DFT results

Calculations on phosphenic fluoride in P2$_1$2$_1$2$_1$ with r²SCAN+rVV10 yield a ΔE$_f$ of -2.4 eV atom⁻¹.